Simulation summary

crystal & space group & method & mean atomic volume [Å³/atom] \\
\hline
CsSnCl2Br & P4/mmm & PBEsol & 35.4 \\